DFT results

When the reaction Si-CH3 + H2O → Si-OH + CH4 of one molecule with one Si-CH3 bond in amorphous organosilicate dielectric (SiCOH) averaging 0.67 methyl groups per silicon atom (simulated as Si27C18O45H54) (reactant complex at a single typical site: bond length 1.84 Å, Si under attack with 3 O and 1 C neighbors, departing C with 3 H and 1 Si neighbors at 109°, 110° and 113° to the bond) is calculated with r2SCAN+rVV10 (remark: the glass is a bond-switching model), the net charge on the attacked Si by Bader partitioning is 3.15 e, the Bader charge on the leaving C atom is -0.76 e, the Bader effective charge of the O atom originating from the molecule is -1.26 e and the Bader charge q(H) of the transferred atom is 0.63 e.

When the reaction Si-C + H2O → Si-OH + H-C of one molecule with one Si-C bond in Si36N22C28H54 model of a-SiCN:H at 39 at% H (at one 1.85 Å bond picked as typical, with the attacked Si bonded to 1 H, 1 N and 2 C, and the leaving C to 1 H and 3 Si at angles of 106°, 110° and 116° to the bond, at the transition state) is calculated with r2SCAN+rVV10 (remark: the glass is a bond-switching model), the net charge on the attacked Si by Bader partitioning is 2.90 e, the Bader charge on the leaving C atom is -1.93 e, the Bader effective charge of the O atom originating from the molecule is -1.35 e and the Bader charge q(H) of the transferred atom is 0.36 e.

When the reaction Si-Si + NH3 → Si-NH2 + H-Si of one molecule with one Si-Si bond in amorphous SiC:H with a hydrogen content of 42 at.% (simulation cell Si40C44H60) (at one 2.31 Å bond picked as typical, with the attacked Si bonded to 1 H, 2 C and 1 Si, and the leaving Si to 2 C and 2 Si at angles of 103°, 113° and 114° to the bond, at the transition state) is calculated with r2SCAN+rVV10 (remark: the glass is a bond-switching model; other bonds change too), the net charge on the attacked Si by Bader partitioning is 2.74 e, the Bader charge on the leaving Si atom is 1.62 e, the Bader effective charge of the N atom originating from the molecule is -1.37 e and the Bader charge q(H) of the transferred atom is -0.45 e.

We ran r2SCAN+rVV10 on the reaction Si-OH + H2O → Si-OH + H2O of one molecule with one Si-OH bond in amorphous SiO2 with one OH group to six Si (modelled as Si36O75H6) (at one 1.62 Å bond picked for a low transition state, with the attacked Si bonded to 4 O, and the leaving O to 1 H and 1 Si at an angle of 114° to the bond, in the product) (remark: the glass is a bond-switching model) and found that its net charge on the attacked Si by Bader partitioning is 3.25 e and its Bader effective charge of the O atom originating from the molecule is -1.47 e.

When the reaction Si-O + H2 → Si-H + H-O of one molecule with one Si-O bond in Si2N2O glass (pre-reactive complex for attack on Si with 1 O and 3 N neighbours, at one 1.64 Å bond chosen for a low-lying transition state, the departing O joined to 2 Si at 115° to the bond) is calculated with r2SCAN+rVV10 (remark: a learned potential made the glass), the net charge on the attacked Si by Bader partitioning is 3.13 e, the Bader charge on the leaving O atom is -1.64 e, the QTAIM charge of the molecule's attacking H atom is 0.00 e and the Bader charge q(H) of the transferred atom is -0.01 e.

When the reaction Si-N + NH3 → Si-NH2 + H-N of one molecule with one Si-N bond in hydrogenated amorphous silicon carbonitride (SiCN:H) with 21% H (modelled as Si46N32C26H28) (at one 1.86 Å bond picked as typical, with the attacked Si bonded to 2 N and 2 C, and the leaving N to 3 Si at angles of 117° and 128° to the bond, in the product) is calculated with r2SCAN+rVV10 (remark: the glass is a bond-switching model; other bonds change too), the net charge on the attacked Si by Bader partitioning is 2.81 e, the Bader charge on the leaving N atom is -1.95 e, the Bader effective charge of the N atom originating from the molecule is -1.64 e and the Bader charge q(H) of the transferred atom is 0.38 e.

When the reaction Si-O + H2O → Si-OH + H-O of one molecule with one Si-O bond in densified a-SiO2 (molecule alongside, prior to cleavage of one 1.65 Å bond chosen for its low-lying saddle point, between the attacked Si (bonded to 4 O) and the leaving O (bonded to 2 Si, angle at O 123°)) is calculated with r2SCAN+rVV10 (remark: the glass is a bond-switching model), the net charge on the attacked Si by Bader partitioning is 3.28 e, the Bader charge on the leaving O atom is -1.62 e, the Bader effective charge of the O atom originating from the molecule is -1.41 e and the Bader charge q(H) of the transferred atom is 0.70 e.

We ran r2SCAN+rVV10 on the reaction Si-O + H2 → Si-H + H-O of one molecule with one Si-O bond in Si₂₂C₂₂O₃₃H₆₆ supercell representing low-k OSG (SiCOH) with one terminal methyl per Si (product of attack on Si bonded to 3 O and 1 C at one representative 1.63 Å bond, displacing O bonded to 2 Si at 133° to that bond) (remark: the glass is a bond-switching model) and found that its net charge on the attacked Si by Bader partitioning is 3.01 e, its Bader charge on the leaving O atom is -1.46 e, its QTAIM charge of the molecule's attacking H atom is -0.66 e and its Bader charge q(H) of the transferred atom is 0.64 e.

We ran r2SCAN+rVV10 on the reaction Si-C + H2 → Si-H + H-C of one molecule with one Si-C bond in a-SiOCN containing 11 at.% H (Si40O40N18C10H14 cell) (at one 1.93 Å bond picked as typical, with the attacked Si bonded to 1 O, 1 N and 2 C, and the leaving C to 4 Si at angles of 102°, 107° and 113° to the bond, before the molecule comes) (remark: the glass is a bond-switching model) and found that its net charge on the attacked Si by Bader partitioning is 2.89 e and its Bader charge on the leaving C atom is -2.77 e.